Calculations on BAs (space group I-4m2) (under -0.8% of biaxial strain in the (001) plane) with PW91 yield a computed largest energy gap near the Fermi level of 1.329 eV and a computed E_LUMO − E_HOMO of 1.329 eV. As measured, unstrained BAs (zincblende, F-43m) has a band gap of 1.82 eV. With LDA, we obtain for the (110) face of half-Heusler MnNiAs (10.0 Å thick) (remark: doubtful: it includes the strain energy of another functional's geometry) an E_surf of 1.82 J/m2. With PBEsol, we obtain for the (11-20) face of Au-Cu-Sn compound AuCuSn2 (space group P-3m1, No. 164) (4.2 Å thick) an E_vac − E_F of 4.55 eV. Calculations on the neutral S vacancy (next to 3 Mg and 1 Zn) in MgZn3S2Se2 (space group P3m1, No. 156) (32-atom supercell, elemental reference states) with PBEsol yield a ΔE_f of 3.83 eV. Calculations on substitutional Al on the Si site (site 1 of 3) in moissanite-6H (silicon carbide) (1 out of 24) with PBE yield a lattice parameter a of 3.099 Å, a c of 15.25 Å, a mean dopant-site bond length (CN = 4) of 1.986 Å and a volumetric strain based on volume per atom of 0.684 %. With PBEsol, we obtain for CsKPO3F (space group Pnma, No. 62) (remark: doubtful) a direction-averaged hole mass m_h (harmonic mean) of 5.053 m_e. With LDA, we obtain for a neutral H vacancy in a sheet of Si3H (32-atom cell) an ionisation energy of 4.75 eV. With PBEsol, we obtain for the (111) face of tungsten (W) (space group Im-3m, No. 229) (4.6 Å thick) an E_vac − E_F of 4.09 eV. Measurements on it find a work function of 4.45 eV (bcc, single crystal, (111) face, contact potential difference). Calculations on Bi2CoAlO6 (bismuth cobalt aluminum oxide) (space group Pmm2, No. 25) with PBE0 (remark: not the ground state) yield a computed largest energy gap near the Fermi level of 2.957 eV, a computed E_LUMO − E_HOMO of 2.957 eV and a maximum spin magnetic moment on a single atom of 3.057 μB. Calculations on In3P2As (space group P3m1, No. 156) with r2SCAN yield a lattice parameter a of 4.223 Å and a c of 10.35 Å. Calculations on the (100) face of BaClBr (space group P4/nmm, No. 129) (12.3 Å thick) with PBE yield an E_surf of 0.17 J/m2. With PBEsol, we obtain for W4GeSi7 (space group Amm2, No. 38) a N(E) within ~0.4 eV of E_F of 0.160 states/eV per atom. Calculations on the (110) face of aluminum antimonide (AlSb) (space group F-43m, No. 216) (4.4 Å thick) with PBE yield a computed lowest direct band-gap energy E_dir of 1.563 eV. As measured, bulk AlSb (zincblende, F-43m) has a smallest direct gap of 2.3 eV (0 K, at zone centre). With WC, we obtain for the (100) surface of LaRhGe3 (space group I4mm) (4.4 Å film) an E_surf of 1.17 J/m2. With HSEsol, we obtain for substitutional F on the O site in rutile hafnia (with 12.5% fluorine) a computed largest energy gap near the Fermi level of 4.396 eV, a computed E_LUMO − E_HOMO of 0.377 eV, a total spin moment per cell of 0.997 μB and a maximum spin magnetic moment on a single atom of 0.364 μB. In experiments on undoped HfO2 (phase not stated), the band gap is 5.8 eV (approximate value). With PBE, we obtain for substitutional Sn on the Bi site in NiAs-type platinum monobismuthide (with 6.25% tin) a N(E) within ~0.4 eV of E_F of 0.498 states/eV per atom.